Simulation summary

Calculations on rhombohedral CaScS2 (R-3m) with PET-OMat-S (machine-learned potential) yield an atomic volume of 20.1 Å^3/atom.

Calculations on NiAu4In (P4/mmm) with r²SCAN+rVV10 yield an atomic volume of 16.7 Å^3/atom.